[r2SCAN+rVV10] P-3m1 SrMg2Bi2(10-11)/R-3m B(10-11) stack: closest atomic contact across the interface = 2.16 angstrom
[a dielectric-dependent hybrid + SOC] BaTiO3/Ba0.5Sr0.5HfO3 on Ba0.5Ca0.5HfO3(001) (remark: this method failed a lab check: barrier for electrons): conduction band lineup (Ba0.5Sr0.5HfO3 measured from BaTiO3) = 2.128 eV